The band of the C-H stretch of CH3 bonded to N (one mode per cell) at the reacting site after the step SiMe3(NMe2) → SiMe3* + NMe2* on bare α-quartz SiO2(0001), closed by siloxane bridges (1.4 nm² cell) was studied in r2SCAN+rVV10 (remark: the product may have lower forms), where its mean length of the stretching bonds equals 1.085 Å and its Cartesian force constant between the bond's two atoms (along the bond) equals 31.5 eV/Å².
Within r2SCAN+rVV10, the band of the less bonded N-H stretch of hydrogen-bonded NH2 bonded to Hf and Si (one mode per cell) at the reacting site after the step N-H* + HfCl4 → N-HfCl3* + HCl on β-phase Si3N4 (0001) surface with areal densities of 6.0 NH2/nm² and 6.0 NH/nm² (1.5 nm² cell) (remark: the product may have lower forms) is found to have a mean length of the stretching bonds of 1.017 Å, a Cartesian force constant between the bond's two atoms (along the bond) of 39.4 eV/Å² and a hydrogen-bond length from H to Cl of 2.51 Å.
The band of the N-C stretch of CH2 bonded to C and N (mixed with the N-C stretch of CH3 bonded to N; one mode per cell) at the reacting site after the step Si-H* + Hf(NEtMe)4 → Si-NEtMe* + HfH(NEtMe)3 on hydrogen-terminated silicon (100)-(2×1) with one hydrogen atom at each end of every dimer (1.2 nm² cell) was studied in PBEsol (remark: the product may have lower forms), where its mean length of the stretching bonds equals 1.455 Å.